Computed values

crystal, case, theory, remark, result
fcc Rh Σ9 (114)[1-10] symmetrical tilt grain boundary containing Mg, "substitutional solute on the Rh site, 0.82 atoms nm⁻²", r2SCAN + Landauer transport, this method missed its lab check on pure metals' clean boundaries; may not be converged, specific resistance added to the clean boundary's 0.049 fΩ m²; specific resistance 0.458 fΩ m²; mean electron reflection probability 52.1 %; Landauer conductance per area 1.137 ×10¹⁵ S/m²
boron at the Σ19 (331)[1-10] symmetric tilt grain boundary in fcc copper, "interstitial dopant, areal concentration 3.59×10¹⁸ m⁻²", PBEsol + Landauer transport, the same calculation in r2SCAN missed its lab check on pure metals' clean boundaries; may not be converged, specific resistance added to the clean boundary's 0.038 fΩ m²; specific resistance 0.290 fΩ m²; mean electron reflection probability 25.2 %; Landauer conductance per area 0.8664 ×10¹⁵ S/m²
C-doped Σ3 (110) twist grain boundary of bcc W, "interstitial dopant, areal concentration 4.69×10¹⁸ m⁻²", LAK + Landauer transport, the same calculation in r2SCAN missed its lab check on pure metals' clean boundaries; the functionals differ widely on the added resistance; may not be converged, specific resistance added to the clean boundary's -0.59 fΩ m²; specific resistance 1.48 fΩ m²; mean electron reflection probability 50.8 %; Landauer conductance per area 0.3439 ×10¹⁵ S/m²
Ta substituting for Ni at the Σ3 (111)[1-10] symmetric tilt grain boundary in CsCl-type NiAl, 7.04 solute atoms per nm², LAK + Landauer transport, the same calculation in r2SCAN missed its lab check on pure metals' clean boundaries; the solute changed the boundary's structure; may not be converged, specific resistance added to the clean boundary's 1.3 fΩ m²; specific resistance 2.02 fΩ m²; mean electron reflection probability 68.5 %; Landauer conductance per area 0.3389 ×10¹⁵ S/m²
Cu on the Si site at the (111) twin boundary in MnP-type NiSi, number of solute atoms per unit GB area = 2.63 nm⁻², PBEsol + Landauer transport, the same calculation in r2SCAN missed its lab check on pure metals' clean boundaries; the solute hardly binds there; the solute's site lies off the boundary plane; may not be converged, specific resistance added to the clean boundary's 0.13 fΩ m²; specific resistance 1.60 fΩ m²; mean electron reflection probability 49.9 %; Landauer conductance per area 0.3110 ×10¹⁵ S/m²
fcc Ir Σ9 (221)[1-10] symmetrical tilt grain boundary containing Mo, "substitutional solute on the Ir site, 4.51 atoms nm⁻²", r2SCAN + Landauer transport, this method missed its lab check on pure metals' clean boundaries; may not be converged, specific resistance added to the clean boundary's 0.231 fΩ m²; specific resistance 0.865 fΩ m²; mean electron reflection probability 62.8 %; Landauer conductance per area 0.7266 ×10¹⁵ S/m²
Co substituting for Cu at the Σ5 (310)[001] symmetric tilt grain boundary in θ-CuAl2, number of solute atoms per unit GB area = 1.1 nm⁻², r2SCAN + Landauer transport, this method missed its lab check on pure metals' clean boundaries; may include another fault beside the boundary; may not be converged, specific resistance added to the clean boundary's 0.046 fΩ m²; specific resistance 0.548 fΩ m²; mean electron reflection probability 33.7 %; Landauer conductance per area 0.6143 ×10¹⁵ S/m²
Sn solute at the hcp Ru (21-31) twin boundary, "substitutional solute on the Ru site, 1.07 atoms nm⁻²", r2SCAN + Landauer transport, this method missed its lab check on pure metals' clean boundaries; may not be converged, specific resistance added to the clean boundary's 0.029 fΩ m²; specific resistance 0.797 fΩ m²; mean electron reflection probability 54.7 %; Landauer conductance per area 0.6868 ×10¹⁵ S/m²
interstitial nitrogen in the asymmetric Σ75 52.2° grain boundary (3 -4 0)/(2 -11 10) of body-centred cubic molybdenum, "MLFF-screened site, rank 133 out of 147 counting from the most stable, areal solute concentration 0.67 atoms/nm²", LAK + Landauer transport, the same calculation in r2SCAN missed its lab check on pure metals' clean boundaries, specific resistance added to the clean boundary's 0.013 fΩ m²; specific resistance 1.01 fΩ m²; mean electron reflection probability (incident from the (3 -4 0) grain) 53.9 %; mean electron reflection probability (incident from the (2 -11 10) grain) 53.1 %; Landauer conductance per area 0.5286 ×10¹⁵ S/m²
fcc Al Σ11 (113)[1-10] symmetric tilt GB with Zn at the boundary, "substitutional solute on the Al site, 7.56 atoms nm⁻²", r2SCAN + Landauer transport, this method missed its lab check on pure metals' clean boundaries; may not be converged, specific resistance added to the clean boundary's 0.062 fΩ m²; specific resistance 0.409 fΩ m²; mean electron reflection probability 37.0 %; Landauer conductance per area 0.9051 ×10¹⁵ S/m²
substitutional Mn on the Ru site of the Σ9(221)[1-10] symmetric tilt grain boundary in CsCl-type RuAl, number of solute atoms per unit GB area = 3.75 nm⁻², LDA + Landauer transport, the same calculation in r2SCAN missed its lab check on pure metals' clean boundaries; what a magnetic solute adds depends strongly on the functional; may not be converged, specific resistance added to the clean boundary's 0.383 fΩ m²; specific resistance 1.20 fΩ m²; mean electron reflection probability 62.3 %; Landauer conductance per area 0.5196 ×10¹⁵ S/m²
Ta-for-Si substitution at the (131) twin boundary of C54-TiSi2, "2.74 solute atoms per nm², with a the shortest axis and c the longest", PBEsol + Landauer transport, the same calculation in r2SCAN missed its lab check on pure metals' clean boundaries; may not be converged, specific resistance added to the clean boundary's 0.76 fΩ m²; specific resistance 2.68 fΩ m²; mean electron reflection probability 62.5 %; Landauer conductance per area 0.2333 ×10¹⁵ S/m²
Co on the Si site at the Σ9 (221)[1-10] symmetric tilt GB in CaF₂-type CoSi2, number of solute atoms per unit GB area = 2.36 nm⁻², PBEsol + Landauer transport, "the same calculation in r2SCAN missed its lab check on pure metals' clean boundaries; a lower, rearranged form isn't counted; what a magnetic solute adds depends strongly on the functional; the functionals differ on the solute's moment; may not be converged; its magnetic state is unsure", specific resistance added to the clean boundary's 0.81 fΩ m²; specific resistance 2.71 fΩ m²; mean electron reflection probability 68.9 %; Landauer conductance per area 0.2547 ×10¹⁵ S/m²
Mo replacing Al at the Σ = 11 (113)[1-10] symmetrical tilt grain boundary in Cu3Au-type Al3Sc, number of solute atoms per unit GB area = 0.9 nm⁻², LAK + Landauer transport, the same calculation in r2SCAN missed its lab check on pure metals' clean boundaries; may not be converged, specific resistance added to the clean boundary's -0.11 fΩ m²; specific resistance 1.67 fΩ m²; mean electron reflection probability 48.7 %; Landauer conductance per area 0.2925 ×10¹⁵ S/m²